According to DFT (r2SCAN), pyrolusite (manganese(IV) oxide) (start: r²SCAN) has a band gap of the r2SCAN run from which G0W0 starts of 0.40 eV.